Simulation summary

LDA predicts that a 2D sheet of IrO2 (iridium dioxide) (180°-twisted bilayer, O-on-O stacking) has a WF of 6.61 eV.
rev-vdW-DF2 predicts that a sheet of Ti2Te2P (two layers, parallel, Te over Te) has a WF of 5.14 eV.
PBE gives a 2D sheet of C (carbon) (parallel-stacked bilayer, C on top of C) a WF of 4.28 eV.
rSCAN gives a sheet of TaS2 a WF of 6.09 eV.
PBE+D3(BJ) predicts that a sheet of NbS2 (two layers, parallel, S over a hollow) has a WF of 6.06 eV.
PBE+D3(BJ) predicts that a 2D sheet of HfSTe (bilayer, parallel stacking, Te over S) (remark: doubtful) has a WF of 4.81 eV.
LDA+U predicts that a 2D sheet of Cr2Se2Te (2L, θ = 180°, Te atop Se) (remark: doubtful) has a WF of 5.86 eV.
rev-vdW-DF2 predicts that a sheet of CoTe2 (two layers, turned 180°, Te over Co) has a WF of 5.06 eV.
PBE+D3(BJ) predicts that a 2D sheet of GaS3Sc (bilayer, 180° twist, S above subsurface S) (remark: doubtful: the k-mesh, or the interpolation on it, may be too coarse) has a WF of 3.57 eV.
LDA predicts that a 2D sheet of FeBr2 (ferrous bromide) (bilayer, parallel stacking, Br over Fe) has a WF of 5.38 eV.
LDA gives a 2D sheet of VTe2 (vanadium ditelluride) (2L, θ = 0°, Te-over-hollow registry) a WF of 5.25 eV.
PBE+D3(BJ) predicts that a sheet of TiSSe (two layers, parallel, Se over Ti) (remark: doubtful) has a WF of 5.51 eV.
LDA predicts that a 2D sheet of GaGeSbTe4 (2L, θ = 180°, Te atop Ga) (remark: doubtful) has a WF of 5.10 eV.
PBE+D3(BJ) gives a sheet of HfSeTe (two layers, turned 180°, Te over Te) (remark: doubtful) a WF of 4.82 eV.
PBE+D3(BJ) predicts that a 2D sheet of GeSe2 (germanium diselenide) has a WF of 5.54 eV.
LDA gives a 2D sheet of SeTeTi (remark: doubtful) a WF of 5.00 eV.